Simulation summary

## zincite (ZnO), K substituting for Zn, charge 0, spin 1/2, about Cs symmetry, nucleus: K with 5 O at 2.39 to 3.16 Å, part of the defect, 2.39 Å from the atom with the most spin
DD-PBE0 on HSE06 geometries results
remark: the isotropic part lacks core polarization
Fermi contact hyperfine coupling of ³⁹K: 4.76 MHz
anisotropic ³⁹K hyperfine constant b (A∥ = a + 2b): 4.36 MHz